Q: What does DFT-r2SCAN give for SrCa8Ir2 (C2/m)?
A: The shortest Ca–Ir bond length is 2.92 angstrom and the shortest Sr–Ca bond length is 3.95 angstrom.

Task: estimate the r²SCAN+rVV10 result for SnGe3Se4 (Pm).
Answer: elastic stiffness constant C44 17.6 GPa, elastic stiffness constant C55 19.3 GPa, elastic stiffness constant C66 38.0 GPa, elastic stiffness constant C15 -0.7 GPa, elastic stiffness constant C25 0.5 GPa and elastic stiffness constant C35 1.5 GPa

Task: estimate the r²SCAN+rVV10 shifted to the HSE06 gap result for Y2Te2S (Ibam).
Answer: refractive index for 589 nm light polarised parallel to the a-axis 3.04, b-axis refractive index at 589 nm 3.29 and n_c(589 nm) 3.25

Task: estimate the r²SCAN+rVV10 result for AuSnSb2 (Cmmm).
Answer: real dielectric function ε_1(633 nm) -36 and Im(ε) at 633 nm 17

Q: What does r²SCAN+rVV10 give for Ba3Sb2Se7 (C2/c)?
A: The modulus of rigidity (G) is 16.1 GPa, the Young's modulus (Y) is 39.7 GPa, the Poisson's ratio ν is 0.23, the theoretical density is 5.21 g/cc, the bulk modulus −V(∂P/∂V) is 24.7 GPa and the universal anisotropy index A^U is 0.36.

Task: estimate the DFT-r2SCAN result for MnTe2 (Pnnm).
Answer: Mn 3d PDOS per atom integrated over occupied states 5.4, mean energy of the filled manganese 3d states measured from the Fermi level -3.75 eV, Te 5s PDOS per atom integrated over occupied states 1.9, mean energy of the filled tellurium 5s states measured from the Fermi level -11.88 eV, Te 5p PDOS per atom integrated over occupied states 4.5 and mean energy of the filled tellurium 5p states measured from the Fermi level -3.50 eV

Q: What does DFT-r2SCAN give for AgBSe2 (Pna21)?
A: The electron effective mass is 0.18 m_e.

Q: What does r²SCAN+rVV10 shifted to the HSE06 gap give for C19H11BrN2O3 (P-1)?
A: The energy at which direct absorption first reaches 1 per micrometre is 3.08 eV, the theoretical onset–gap separation (E_onset − E_gap) is 0.02 eV, the energy at which direct absorption first reaches 10 per micrometre is 3.84 eV, the direct contribution to the absorption coefficient at 589 nm is 0.00 per μm and the photovoltaic efficiency limit of a 0.5 μm film from direct optical transitions is 2.3 %.

Task: estimate the DFT-r2SCAN result for Na4WO2N2 (P-1).
Answer: electron density-of-states effective mass 0.69 m_e, effective density of states in the conduction band at 300 K 1.5e+19 per cm³, splitting between the lowest and second-lowest conduction bands 0.87 eV, effective mass of a hole (m*_h) 6.4 m_e, hole density-of-states effective mass 9.9 m_e and N_v at 300 K 7.8e+20 per cm³

Task: estimate the r²SCAN shifted to the HSE06 gap result for Pb3Zn3PoO6(PO4)2 (P321).
Answer: refractive index for 589 nm light polarised normal to the c axis 2.03 and n_c(589 nm) 2.02

Task: estimate the DFT-r2SCAN result for NaLiMnSe2 (P3m1).
Answer: volume 21.7 Å³ per atom

Q: What does DFT-r2SCAN give for Sr6Cu(CN2)2N3 (P21/c)?
A: The electron density-of-states effective mass is 1.2 m_e, the effective density of states in the conduction band at 300 K is 3.4e+19 per cm³, the splitting between the lowest and second-lowest conduction bands is 0.00 eV, the effective mass of a hole (m*_h) is 9.8 m_e, the hole density-of-states effective mass is 13 m_e and the N_v at 300 K is 1.2e+21 per cm³.

Task: estimate the r²SCAN+SOC result for CaAl2Si2O7(OH)2·H2O (Pna21).
Answer: spin-orbit-induced spin splitting in the valence band 0.00 meV and conduction band spin-splitting energy 0.00 meV

Task: estimate the DFT-r2SCAN result for ScCuZn2 (Cmcm).
Answer: Fermi-level density of states 0.50 per eV per atom

Task: estimate the DFT-r2SCAN result for CaYIrO6 (P-31c).
Answer: Pugh's ratio B/G 2.06, longitudinal wave velocity 5.27 km s⁻¹, v_t 2.86 km s⁻¹, average elastic wave velocity v_m 3.19 km s⁻¹, Debye temperature 397 K and minimum lattice contribution to the thermal conductivity 1.1 W/(m K)

Q: What does DFT-r2SCAN give for Sr3Cu2TaO9 (P-3m1)?
A: The bulk modulus is 158 GPa.